{"formula": "alpha-quartz SiO2", "sg": "P3221", "case": "Hf on Si's site next to a vacancy of O, charge -1, spin 1/2, about C1 symmetry, nucleus: O with 1 Si at 1.58 Å and 1 Hf at 1.97 Å, 1.97 Å from the atom with the most spin", "xc": "r2SCAN on HSE06 geometries", "remark": "a lower, rearranged state exists; in a test radical the isotropic part was over 25% off the all-electron value", "isotropic ¹⁷O hyperfine constant A_iso [MHz]": -4.17, "anisotropic part b of the ¹⁷O hyperfine interaction (A∥ = a_iso + 2b) [MHz]": -4.19}